Relaxed structures from a DFT study of these cases:
- the Σ3 (111)[1-10] symmetric tilt grain boundary in L12 Al3Sc; pulled along its normal at 0 K with the lateral lattice held, 40-site bicrystal 5.8 Å across at its narrowest with boundaries 12 Å apart
- a perfect crystal of L12 Al3Sc; pulled normal to (111) at 0 K with the lateral lattice held and no shear, in its smallest cell

They can include metastable forms, forms that only their symmetry keeps from distorting, and reference structures, such as a clean host or a free molecule. Many lattices were held, and may come from another functional. Learned potentials proposed many of the starting structures, and made any amorphous part.

A periodic cell (30 Al and 10 Sc atoms), relaxed in RPBE with the lattice held, which leaves a tensile stress of 0.1 GPa along z:
40
Lattice="5.8516 0 0 2.9258 5.0676 0 0 0 23.7847" pbc="T T T"
Al 1.535 0.883 0.002
Al 4.317 0.883 0.002
Al 2.926 3.292 0.003
Sc 5.851 3.375 0.003
Al 4.392 2.533 2.377
Al 7.31 2.532 2.374
Sc 2.925 5.065 2.361
Al 5.85 5.06 2.375
Sc 2.924 1.683 4.743
Al 5.85 1.68 4.756
Al 4.383 4.22 4.757
Al 7.313 4.217 4.755
Al 1.457 0.837 7.14
Al 4.388 0.836 7.139
Al 2.921 3.375 7.14
Sc 5.847 3.371 7.154
Al 1.461 2.525 9.523
Al 4.379 2.524 9.519
Al 5.847 5.064 9.521
Sc 8.771 5.06 9.534
Sc 2.921 1.682 11.895
Al 5.845 1.764 11.895
Al 4.455 4.174 11.894
Al 7.237 4.174 11.895
Al 1.461 2.527 14.267
Al 4.379 2.525 14.27
Al 5.847 5.066 14.267
Sc 8.772 5.061 14.254
Al 1.458 0.839 16.649
Al 4.388 0.838 16.649
Al 2.922 3.378 16.65
Sc 5.848 3.374 16.635
Sc 2.924 1.686 19.047
Al 5.85 1.683 19.033
Al 4.384 4.222 19.033
Al 7.314 4.22 19.033
Al 4.393 2.533 21.413
Al 7.311 2.532 21.415
Sc 2.926 5.064 21.429
Al 5.851 5.06 21.415

A periodic cell (30 Al and 10 Sc atoms), relaxed in RPBE with the lattice held, which leaves a tensile stress of 4.5 GPa along z:
40
Lattice="5.8516 0 0 2.9258 5.0676 0 0 0 24.4982" pbc="T T T"
Al 1.518 0.876 0.002
Al 4.325 0.876 0.003
Al 2.922 3.308 0.002
Sc 5.846 3.375 0.002
Al 4.39 2.535 2.449
Al 7.306 2.534 2.445
Al 5.847 5.059 2.446
Sc 8.774 5.066 2.457
Sc 2.921 1.686 4.881
Al 5.847 1.685 4.903
Al 4.383 4.222 4.904
Al 7.309 4.22 4.902
Al 1.459 0.842 7.353
Al 4.384 0.84 7.351
Al 2.92 3.376 7.351
Sc 5.846 3.375 7.372
Al 2.919 0.002 9.808
Al 1.461 2.527 9.809
Al 4.376 2.526 9.805
Sc 8.77 5.063 9.799
Sc 2.919 1.686 12.251
Al 5.844 1.753 12.252
Al 4.441 4.184 12.252
Al 7.248 4.184 12.252
Al 2.919 0.001 14.694
Al 1.461 2.527 14.695
Al 4.376 2.526 14.698
Sc 8.77 5.063 14.705
Sc 5.846 3.375 17.131
Al 1.459 0.842 17.151
Al 4.384 0.84 17.152
Al 2.92 3.377 17.152
Sc 2.921 1.686 19.621
Al 5.848 1.685 19.6
Al 4.384 4.221 19.6
Al 7.309 4.22 19.601
Sc 8.774 5.066 22.048
Al 4.39 2.535 22.054
Al 7.305 2.534 22.057
Al 5.847 5.06 22.057

A periodic cell (30 Al and 10 Sc atoms), relaxed in RPBE with the lattice held, which leaves a tensile stress of 7.7 GPa along z:
40
Lattice="5.8516 0 0 2.9258 5.0676 0 0 0 25.2118" pbc="T T T"
Al 1.509 0.867 -0.001
Al 4.336 0.867 -0.001
Al 2.922 3.315 -0.001
Sc 5.847 3.372 -0.001
Al 4.393 2.532 2.52
Al 7.305 2.532 2.518
Sc 2.924 5.062 2.548
Al 5.849 5.054 2.518
Sc 2.924 1.684 5.023
Al 5.85 1.684 5.046
Al 4.387 4.218 5.047
Al 7.31 4.216 5.045
Al 1.465 0.842 7.559
Al 4.388 0.84 7.558
Al 2.925 3.374 7.558
Sc 5.852 3.374 7.581
Al 2.926 0.003 10.086
Al 1.47 2.525 10.086
Al 4.382 2.525 10.083
Sc 2.925 5.063 10.058
Sc 2.928 1.686 12.604
Al 5.853 1.742 12.605
Al 4.439 4.19 12.605
Al 7.267 4.191 12.605
Al 2.926 0.003 15.123
Al 1.47 2.526 15.124
Al 4.381 2.525 15.126
Sc 2.925 5.063 15.154
Sc 5.851 3.374 17.628
Al 1.465 0.842 17.651
Al 4.388 0.84 17.653
Al 2.925 3.374 17.653
Sc 2.923 1.684 20.187
Al 5.85 1.684 20.163
Al 4.387 4.218 20.163
Al 7.31 4.216 20.165
Al 4.393 2.533 22.689
Al 7.305 2.532 22.692
Sc 2.924 5.062 22.663
Al 5.849 5.055 22.692

A periodic cell (30 Al and 10 Sc atoms), relaxed in RPBE with the lattice held, which leaves a tensile stress of 9.9 GPa along z:
40
Lattice="5.8516 0 0 2.9258 5.0676 0 0 0 25.9253" pbc="T T T"
Al 1.493 0.862 0
Al 4.336 0.862 0
Al 2.915 3.324 0
Sc 5.84 3.372 -0.002
Al 4.388 2.533 2.595
Al 7.298 2.533 2.595
Al 5.843 5.053 2.594
Sc 8.769 5.062 2.645
Sc 2.92 1.685 5.172
Al 5.846 1.686 5.195
Al 4.383 4.22 5.195
Al 7.306 4.218 5.193
Al 1.464 0.845 7.769
Al 4.387 0.843 7.766
Al 2.924 3.378 7.766
Sc 5.851 3.378 7.788
Sc 0.001 0.001 10.32
Al 2.927 0.01 10.366
Al 1.472 2.529 10.365
Al 4.382 2.53 10.365
Sc 2.929 1.691 12.961
Al 5.855 1.739 12.963
Al 4.433 4.201 12.963
Al 7.277 4.201 12.963
Sc 0.001 0.001 15.607
Al 2.926 0.01 15.558
Al 1.472 2.529 15.559
Al 4.382 2.53 15.559
Sc 5.85 3.378 18.135
Al 1.464 0.845 18.156
Al 4.387 0.843 18.159
Al 2.924 3.377 18.159
Al 5.846 1.685 20.731
Al 4.383 4.219 20.731
Al 7.305 4.218 20.733
Sc 2.919 1.685 20.751
Al 4.387 2.533 23.327
Al 7.297 2.534 23.327
Al 5.843 5.053 23.328
Sc 8.768 5.062 23.284

A periodic cell (30 Al and 10 Sc atoms), relaxed in RPBE with the lattice held, which leaves a tensile stress of 11.1 GPa along z:
40
Lattice="5.8516 0 0 2.9258 5.0676 0 0 0 26.6388" pbc="T T T"
Al 1.478 0.858 -0.002
Al 4.334 0.857 -0.001
Al 2.905 3.331 -0.001
Al 4.378 2.532 2.665
Al 7.288 2.535 2.67
Al 5.835 5.051 2.67
Sc 8.76 5.062 2.74
Sc 2.915 1.688 5.321
Al 5.841 1.687 5.339
Al 4.378 4.222 5.339
Al 7.303 4.221 5.338
Al 1.462 0.848 7.977
Al 4.386 0.848 7.976
Al 2.923 3.381 7.975
Sc 5.849 3.381 7.988
Sc 0.004 0.007 10.58
Al 2.929 0.018 10.639
Al 1.476 2.535 10.64
Al 4.386 2.536 10.643
Sc 2.932 1.697 13.314
Al 5.859 1.736 13.319
Al 4.431 4.212 13.319
Al 7.286 4.21 13.318
Al 2.929 0.017 15.989
Al 1.476 2.533 15.99
Al 4.387 2.536 15.984
Sc 0.004 0.006 16.063
Sc 5.85 3.381 18.64
Al 1.462 0.847 18.66
Al 4.387 0.847 18.662
Al 2.924 3.381 18.662
Sc 2.915 1.687 21.311
Al 5.841 1.687 21.295
Al 4.378 4.221 21.295
Al 7.303 4.22 21.296
Sc 8.76 5.062 23.899
Al 4.379 2.532 23.967
Al 7.288 2.534 23.962
Al 5.835 5.051 23.961
Sc 5.832 3.372 26.635

A periodic cell (30 Al and 10 Sc atoms), relaxed in RPBE with the lattice held, which leaves a tensile stress of 11.9 GPa along z:
40
Lattice="5.8516 0 0 2.9258 5.0676 0 0 0 27.3524" pbc="T T T"
Al 4.374 2.529 2.748
Al 7.284 2.532 2.759
Al 5.831 5.048 2.758
Sc 8.756 5.059 2.834
Sc 2.914 1.686 5.496
Al 5.839 1.685 5.482
Al 4.376 4.219 5.48
Al 7.303 4.219 5.481
Al 1.459 0.845 8.189
Al 4.385 0.846 8.189
Al 2.923 3.38 8.188
Sc 5.848 3.379 8.176
Sc 0.006 0.006 10.833
Al 2.93 0.017 10.914
Al 1.478 2.533 10.913
Al 4.388 2.536 10.923
Sc 2.933 1.696 13.672
Al 5.862 1.729 13.672
Al 4.427 4.216 13.673
Al 7.292 4.213 13.671
Al 2.931 0.017 16.433
Al 1.478 2.533 16.432
Al 4.388 2.536 16.422
Sc 0.006 0.006 16.511
Al 1.459 0.845 19.157
Al 4.386 0.846 19.157
Al 2.923 3.38 19.157
Sc 5.848 3.38 19.169
Sc 2.914 1.686 21.851
Al 5.839 1.686 21.862
Al 4.377 4.219 21.863
Al 7.304 4.22 21.861
Sc 8.756 5.059 24.505
Al 4.374 2.529 24.6
Al 7.284 2.532 24.589
Al 5.832 5.048 24.589
Al 4.336 0.849 27.348
Al 1.47 0.852 27.347
Al 2.9 3.335 27.349
Sc 5.829 3.369 27.35

A periodic cell (30 Al and 10 Sc atoms), relaxed in RPBE with the lattice held, which leaves a tensile stress of 12.4 GPa along z:
40
Lattice="5.8516 0 0 2.9258 5.0676 0 0 0 28.0659" pbc="T T T"
Sc 5.84 3.374 0
Al 4.383 2.532 2.848
Al 7.293 2.534 2.863
Al 5.84 5.052 2.861
Sc 8.765 5.062 2.934
Al 5.851 1.689 5.611
Al 4.387 4.224 5.611
Al 7.315 4.224 5.615
Sc 2.925 1.689 5.689
Sc 5.858 3.382 8.323
Al 1.467 0.847 8.387
Al 4.395 0.848 8.39
Al 2.932 3.383 8.39
Sc 0.017 0.009 11.051
Al 2.942 0.02 11.162
Al 1.489 2.537 11.163
Al 4.399 2.539 11.178
Sc 2.94 1.697 14.039
Al 5.87 1.724 14.013
Al 4.428 4.221 14.012
Al 7.305 4.217 14.012
Al 2.942 0.021 16.912
Al 1.488 2.539 16.91
Al 4.4 2.541 16.895
Sc 0.017 0.011 16.961
Al 1.468 0.848 19.648
Al 4.394 0.849 19.644
Al 2.932 3.383 19.646
Sc 5.857 3.383 19.756
Sc 2.924 1.69 22.358
Al 5.85 1.69 22.448
Al 4.387 4.224 22.447
Al 7.315 4.225 22.444
Sc 8.765 5.063 25.116
Al 4.383 2.533 25.213
Al 7.293 2.534 25.198
Al 5.839 5.052 25.201
Al 1.477 0.854 28.057
Al 4.352 0.851 28.058
Al 2.911 3.346 28.059

A periodic cell (30 Al and 10 Sc atoms), relaxed in RPBE with the lattice held, which leaves a tensile stress of 9.4 GPa along z:
40
Lattice="5.8516 0 0 2.9258 5.0676 0 0 0 28.4227" pbc="T T T"
Al 1.498 0.865 0.366
Al 4.348 0.862 0.362
Al 2.921 3.334 0.362
Sc 5.848 3.376 0.353
Al 4.391 2.535 2.931
Al 7.302 2.537 2.935
Al 5.849 5.054 2.935
Sc 8.773 5.065 3.055
Sc 2.922 1.687 5.5
Al 5.848 1.679 5.569
Al 4.379 4.224 5.569
Al 7.316 4.223 5.567
Al 1.448 0.836 8.09
Al 4.397 0.835 8.096
Al 2.922 3.39 8.096
Sc 5.848 3.376 8.167
Sc 0.006 0.003 10.567
Al 2.931 0.019 10.926
Al 1.482 2.529 10.926
Al 4.384 2.531 10.938
Al 5.869 1.675 13.402
Al 4.385 4.246 13.402
Al 7.344 4.241 13.404
Sc 2.943 1.7 14.585
Sc 0.016 0.01 16.113
Al 4.415 2.549 17.298
Al 7.32 2.55 17.304
Al 5.868 5.065 17.304
Al 1.463 0.844 19.756
Al 4.411 0.844 19.756
Al 2.936 3.398 19.756
Sc 5.862 3.384 20.835
Sc 2.934 1.693 22.412
Al 5.861 1.683 23.495
Al 4.388 4.234 23.496
Al 7.331 4.232 23.495
Al 2.927 0.002 26.02
Al 1.465 2.534 26.021
Al 4.396 2.538 26.01
Sc 0.003 0.002 26.234

A periodic cell (30 Al and 10 Sc atoms), relaxed in RPBE with the lattice held, which leaves a tensile stress of 10.7 GPa along z:
40
Lattice="5.8516 0 0 2.9258 5.0676 0 0 0 28.2443" pbc="T T T"
Al 1.487 0.863 0.45
Al 4.35 0.862 0.452
Al 2.917 3.344 0.453
Sc 5.844 3.379 0.468
Al 4.387 2.537 3.074
Al 7.304 2.54 3.08
Al 5.848 5.062 3.08
Sc 5.846 0.002 3.231
Sc 2.925 1.694 5.69
Al 5.85 1.691 5.774
Al 4.386 4.228 5.774
Al 7.315 4.228 5.774
Al 4.392 0.85 8.328
Al 1.463 0.85 8.328
Al 2.927 3.387 8.328
Sc 5.853 3.385 8.413
Sc 0.006 0.008 10.867
Al 2.93 0.016 11.023
Al 1.475 2.537 11.023
Al 4.391 2.54 11.029
Sc 2.935 1.699 13.636
Al 5.862 1.734 13.647
Al 4.428 4.217 13.648
Al 7.292 4.215 13.65
Sc 5.854 0.006 16.275
Al 2.93 0.005 16.472
Al 4.388 2.538 16.48
Al 7.318 2.541 16.474
Al 1.448 0.841 19.085
Al 4.404 0.841 19.079
Al 2.926 3.402 19.08
Sc 5.852 3.384 20.607
Sc 2.926 1.694 21.741
Al 5.852 1.677 23.268
Al 4.374 4.237 23.268
Al 7.329 4.236 23.263
Al 2.922 0.003 25.878
Al 4.39 2.539 25.866
Al 7.312 2.535 25.878
Sc 5.85 0.003 26.068

A periodic cell (3 Al and 1 Sc atoms), relaxed in r2SCAN with the lattice held, which leaves a tensile stress of 0.0 GPa along z:
4
Lattice="2.8894 1.6682 2.3592 -2.8894 1.6682 2.3592 0 -3.3364 2.3592" pbc="T T T"
Sc 0 0 0
Al -1.445 -0.834 2.359
Al 1.445 -0.834 2.359
Al 0 1.668 2.359

A periodic cell (3 Al and 1 Sc atoms), relaxed in r2SCAN with the lattice held, which leaves a tensile stress of 5.3 GPa along z:
4
Lattice="2.8894 1.6682 2.4299 -2.8894 1.6682 2.4299 0 -3.3364 2.4299" pbc="T T T"
Sc 0 0 0
Al -1.445 -0.834 2.43
Al 1.445 -0.834 2.43
Al 0 1.668 2.43

A periodic cell (3 Al and 1 Sc atoms), relaxed in r2SCAN with the lattice held, which leaves a tensile stress of 9.4 GPa along z:
4
Lattice="2.8894 1.6682 2.5007 -2.8894 1.6682 2.5007 0 -3.3364 2.5007" pbc="T T T"
Sc 0 0 0
Al -1.445 -0.834 2.501
Al 1.445 -0.834 2.501
Al 0 1.668 2.501

A periodic cell (3 Al and 1 Sc atoms), relaxed in r2SCAN with the lattice held, which leaves a tensile stress of 12.3 GPa along z:
4
Lattice="2.8894 1.6682 2.5715 -2.8894 1.6682 2.5715 0 -3.3364 2.5715" pbc="T T T"
Sc 0 0 0
Al -1.445 -0.834 2.571
Al 1.445 -0.834 2.571
Al 0 1.668 2.571

A periodic cell (3 Al and 1 Sc atoms), relaxed in r2SCAN with the lattice held, which leaves a tensile stress of 14.2 GPa along z:
4
Lattice="2.8894 1.6682 2.6423 -2.8894 1.6682 2.6423 0 -3.3364 2.6423" pbc="T T T"
Sc 0 0 0
Al -1.445 -0.834 2.642
Al 1.445 -0.834 2.642
Al 0 1.668 2.642

A periodic cell (3 Al and 1 Sc atoms), relaxed in r2SCAN with the lattice held, which leaves a tensile stress of 15.5 GPa along z:
4
Lattice="2.8894 1.6682 2.713 -2.8894 1.6682 2.713 0 -3.3364 2.713" pbc="T T T"
Sc 0 0 0
Al -1.445 -0.834 2.713
Al 1.445 -0.834 2.713
Al 0 1.668 2.713

A periodic cell (3 Al and 1 Sc atoms), relaxed in r2SCAN with the lattice held, which leaves a tensile stress of 16.2 GPa along z:
4
Lattice="2.8894 1.6682 2.7838 -2.8894 1.6682 2.7838 0 -3.3364 2.7838" pbc="T T T"
Sc 0 0 0
Al -1.445 -0.834 2.784
Al 1.445 -0.834 2.784
Al 0 1.668 2.784

A periodic cell (3 Al and 1 Sc atoms), relaxed in r2SCAN with the lattice held, which leaves a tensile stress of 16.2 GPa along z:
4
Lattice="2.8894 1.6682 2.9254 -2.8894 1.6682 2.9254 0 -3.3364 2.9254" pbc="T T T"
Sc 0 0 0
Al -1.445 -0.834 2.925
Al 1.445 -0.834 2.925
Al 0 1.668 2.925

A periodic cell (3 Al and 1 Sc atoms), relaxed in r2SCAN with the lattice held, which leaves a tensile stress of 15.6 GPa along z:
4
Lattice="2.8894 1.6682 2.9961 -2.8894 1.6682 2.9961 0 -3.3364 2.9961" pbc="T T T"
Sc 0 0 0
Al -1.445 -0.834 2.996
Al 1.445 -0.834 2.996
Al 0 1.668 2.996

A periodic cell (3 Al and 1 Sc atoms), relaxed in r2SCAN with the lattice held, which leaves a tensile stress of 15.0 GPa along z:
4
Lattice="2.8894 1.6682 3.0669 -2.8894 1.6682 3.0669 0 -3.3364 3.0669" pbc="T T T"
Sc 0 0 0
Al -1.445 -0.834 3.067
Al 1.445 -0.834 3.067
Al 0 1.668 3.067

A periodic cell (3 Al and 1 Sc atoms), relaxed in r2SCAN with the lattice held, which leaves a tensile stress of 16.3 GPa along z:
4
Lattice="2.8894 1.6682 2.89 -2.8894 1.6682 2.89 0 -3.3364 2.89" pbc="T T T"
Sc 0 0 0
Al -1.445 -0.834 2.89
Al 1.445 -0.834 2.89
Al 0 1.668 2.89

A periodic cell (3 Al and 1 Sc atoms), relaxed in r2SCAN with the lattice held, which leaves a tensile stress of 16.4 GPa along z:
4
Lattice="2.8894 1.6682 2.8723 -2.8894 1.6682 2.8723 0 -3.3364 2.8723" pbc="T T T"
Sc 0 0 0
Al -1.445 -0.834 2.872
Al 1.445 -0.834 2.872
Al 0 1.668 2.872

A periodic cell (3 Al and 1 Sc atoms), relaxed in PBEsol with the lattice held, which leaves a tensile stress of 0.0 GPa along z:
4
Lattice="2.8807 1.6632 2.3521 -2.8807 1.6632 2.3521 0 -3.3264 2.3521" pbc="T T T"
Sc 0 0 0
Al -1.44 -0.832 2.352
Al 1.44 -0.832 2.352
Al 0 1.663 2.352

A periodic cell (3 Al and 1 Sc atoms), relaxed in PBEsol with the lattice held, which leaves a tensile stress of 5.0 GPa along z:
4
Lattice="2.8807 1.6632 2.4227 -2.8807 1.6632 2.4227 0 -3.3264 2.4227" pbc="T T T"
Sc 0 0 0
Al -1.44 -0.832 2.423
Al 1.44 -0.832 2.423
Al 0 1.663 2.423

A periodic cell (3 Al and 1 Sc atoms), relaxed in PBEsol with the lattice held, which leaves a tensile stress of 9.0 GPa along z:
4
Lattice="2.8807 1.6632 2.4932 -2.8807 1.6632 2.4932 0 -3.3264 2.4932" pbc="T T T"
Sc 0 0 0
Al -1.44 -0.832 2.493
Al 1.44 -0.832 2.493
Al 0 1.663 2.493

A periodic cell (3 Al and 1 Sc atoms), relaxed in PBEsol with the lattice held, which leaves a tensile stress of 11.8 GPa along z:
4
Lattice="2.8807 1.6632 2.5638 -2.8807 1.6632 2.5638 0 -3.3264 2.5638" pbc="T T T"
Sc 0 0 0
Al -1.44 -0.832 2.564
Al 1.44 -0.832 2.564
Al 0 1.663 2.564

A periodic cell (3 Al and 1 Sc atoms), relaxed in PBEsol with the lattice held, which leaves a tensile stress of 13.7 GPa along z:
4
Lattice="2.8807 1.6632 2.6343 -2.8807 1.6632 2.6343 0 -3.3264 2.6343" pbc="T T T"
Sc 0 0 0
Al -1.44 -0.832 2.634
Al 1.44 -0.832 2.634
Al 0 1.663 2.634

A periodic cell (3 Al and 1 Sc atoms), relaxed in PBEsol with the lattice held, which leaves a tensile stress of 15.0 GPa along z:
4
Lattice="2.8807 1.6632 2.7049 -2.8807 1.6632 2.7049 0 -3.3264 2.7049" pbc="T T T"
Sc 0 0 0
Al -1.44 -0.832 2.705
Al 1.44 -0.832 2.705
Al 0 1.663 2.705

A periodic cell (3 Al and 1 Sc atoms), relaxed in PBEsol with the lattice held, which leaves a tensile stress of 15.9 GPa along z:
4
Lattice="2.8807 1.6632 2.7755 -2.8807 1.6632 2.7755 0 -3.3264 2.7755" pbc="T T T"
Sc 0 0 0
Al -1.44 -0.832 2.775
Al 1.44 -0.832 2.775
Al 0 1.663 2.775

A periodic cell (3 Al and 1 Sc atoms), relaxed in PBEsol with the lattice held, which leaves a tensile stress of 16.3 GPa along z:
4
Lattice="2.8807 1.6632 2.846 -2.8807 1.6632 2.846 0 -3.3264 2.846" pbc="T T T"
Sc 0 0 0
Al -1.44 -0.832 2.846
Al 1.44 -0.832 2.846
Al 0 1.663 2.846

A periodic cell (3 Al and 1 Sc atoms), relaxed in PBEsol with the lattice held, which leaves a tensile stress of 16.0 GPa along z:
4
Lattice="2.8807 1.6632 2.9872 -2.8807 1.6632 2.9872 0 -3.3264 2.9872" pbc="T T T"
Sc 0 0 0
Al -1.44 -0.832 2.987
Al 1.44 -0.832 2.987
Al 0 1.663 2.987

A periodic cell (3 Al and 1 Sc atoms), relaxed in PBEsol with the lattice held, which leaves a tensile stress of 15.6 GPa along z:
4
Lattice="2.8807 1.6632 3.0577 -2.8807 1.6632 3.0577 0 -3.3264 3.0577" pbc="T T T"
Sc 0 0 0
Al -1.44 -0.832 3.058
Al 1.44 -0.832 3.058
Al 0 1.663 3.058

A periodic cell (3 Al and 1 Sc atoms), relaxed in PBEsol with the lattice held, which leaves a tensile stress of 16.3 GPa along z:
4
Lattice="2.8807 1.6632 2.899 -2.8807 1.6632 2.899 0 -3.3264 2.899" pbc="T T T"
Sc 0 0 0
Al -1.44 -0.832 2.899
Al 1.44 -0.832 2.899
Al 0 1.663 2.899

A periodic cell (3 Al and 1 Sc atoms), relaxed in RPBE with the lattice held, which leaves a tensile stress of 0.0 GPa along z:
4
Lattice="2.9258 1.6892 2.3889 -2.9258 1.6892 2.3889 0 -3.3784 2.3889" pbc="T T T"
Sc 0 0 0
Al -1.463 -0.845 2.389
Al 1.463 -0.845 2.389
Al 0 1.689 2.389

A periodic cell (3 Al and 1 Sc atoms), relaxed in RPBE with the lattice held, which leaves a tensile stress of 4.4 GPa along z:
4
Lattice="2.9258 1.6892 2.4606 -2.9258 1.6892 2.4606 0 -3.3784 2.4606" pbc="T T T"
Sc 0 0 0
Al -1.463 -0.845 2.461
Al 1.463 -0.845 2.461
Al 0 1.689 2.461

A periodic cell (3 Al and 1 Sc atoms), relaxed in RPBE with the lattice held, which leaves a tensile stress of 7.8 GPa along z:
4
Lattice="2.9258 1.6892 2.5322 -2.9258 1.6892 2.5322 0 -3.3784 2.5322" pbc="T T T"
Sc 0 0 0
Al -1.463 -0.845 2.532
Al 1.463 -0.845 2.532
Al 0 1.689 2.532

A periodic cell (3 Al and 1 Sc atoms), relaxed in RPBE with the lattice held, which leaves a tensile stress of 10.1 GPa along z:
4
Lattice="2.9258 1.6892 2.6039 -2.9258 1.6892 2.6039 0 -3.3784 2.6039" pbc="T T T"
Sc 0 0 0
Al -1.463 -0.845 2.604
Al 1.463 -0.845 2.604
Al 0 1.689 2.604

A periodic cell (3 Al and 1 Sc atoms), relaxed in RPBE with the lattice held, which leaves a tensile stress of 11.6 GPa along z:
4
Lattice="2.9258 1.6892 2.6756 -2.9258 1.6892 2.6756 0 -3.3784 2.6756" pbc="T T T"
Sc 0 0 0
Al -1.463 -0.845 2.676
Al 1.463 -0.845 2.676
Al 0 1.689 2.676

A periodic cell (3 Al and 1 Sc atoms), relaxed in RPBE with the lattice held, which leaves a tensile stress of 12.8 GPa along z:
4
Lattice="2.9258 1.6892 2.7472 -2.9258 1.6892 2.7472 0 -3.3784 2.7472" pbc="T T T"
Sc 0 0 0
Al -1.463 -0.845 2.747
Al 1.463 -0.845 2.747
Al 0 1.689 2.747

A periodic cell (3 Al and 1 Sc atoms), relaxed in RPBE with the lattice held, which leaves a tensile stress of 13.5 GPa along z:
4
Lattice="2.9258 1.6892 2.8189 -2.9258 1.6892 2.8189 0 -3.3784 2.8189" pbc="T T T"
Sc 0 0 0
Al -1.463 -0.845 2.819
Al 1.463 -0.845 2.819
Al 0 1.689 2.819

A periodic cell (3 Al and 1 Sc atoms), relaxed in RPBE with the lattice held, which leaves a tensile stress of 13.7 GPa along z:
4
Lattice="2.9258 1.6892 2.9622 -2.9258 1.6892 2.9622 0 -3.3784 2.9622" pbc="T T T"
Sc 0 0 0
Al -1.463 -0.845 2.962
Al 1.463 -0.845 2.962
Al 0 1.689 2.962

A periodic cell (3 Al and 1 Sc atoms), relaxed in RPBE with the lattice held, which leaves a tensile stress of 13.5 GPa along z:
4
Lattice="2.9258 1.6892 3.0339 -2.9258 1.6892 3.0339 0 -3.3784 3.0339" pbc="T T T"
Sc 0 0 0
Al -1.463 -0.845 3.034
Al 1.463 -0.845 3.034
Al 0 1.689 3.034

A periodic cell (3 Al and 1 Sc atoms), relaxed in RPBE with the lattice held, which leaves a tensile stress of 13.1 GPa along z:
4
Lattice="2.9258 1.6892 3.1056 -2.9258 1.6892 3.1056 0 -3.3784 3.1056" pbc="T T T"
Sc 0 0 0
Al -1.463 -0.845 3.106
Al 1.463 -0.845 3.106
Al 0 1.689 3.106

A periodic cell (3 Al and 1 Sc atoms), relaxed in RPBE with the lattice held, which leaves a tensile stress of 13.8 GPa along z:
4
Lattice="2.9258 1.6892 2.9085 -2.9258 1.6892 2.9085 0 -3.3784 2.9085" pbc="T T T"
Sc 0 0 0
Al -1.463 -0.845 2.908
Al 1.463 -0.845 2.908
Al 0 1.689 2.908
